Computed values

* monoclinic NaLiBe2F6 [C2/c, #15]: r²SCAN nearest neighbours (Be–F) 1.52 Å, nearest neighbours (Li–F) 1.85 Å, nearest neighbours (Na–F) 2.21 Å
* CaLaAlO4 [I4mm]: r²SCAN energy above hull 29 meV/atom, cohesive energy 6.47 eV/atom, density 5.30 g/cm³